First-principles data

| Crystal | System | Method | Average N–Sc bond length over 4 bonds to the defect N [angstrom] | Average F–Sc bond length over 2 bonds to the defect F [angstrom] |
|---|---|---|---|---|
| C-type Sc$_2$O$_3$ | pair made of F replacing O and N replacing O (F$_\text{O}$–N$_\text{O}$), charge state 0, C1 symmetry | RPBE at r2SCAN's lattice | 2.072 | 2.179 |